{"formula": "2H-MoS2", "sg": "P63/mmc", "case": "Li on Mo's site", "xc": "DD-RSH-CAM", "remark": "further charges may be stable", "zero phonon line (hole capture at charge -2) [eV]": 0.91, "relaxation energy (hole capture at charge -2) [eV]": 0.04, "emission peak if radiative (hole capture at charge -2) [eV]": 0.86, "emission width at 300 K (hole capture at charge -2) [eV]": 0.11}